Computed values

[r²SCAN] SrHgSn [P63mc, no. 186]: atomic volume = 29.3 A^3/atom
[PBE] NaCrTe2 [Fd-3m, no. 227]: atomic volume = 26.2 A^3/atom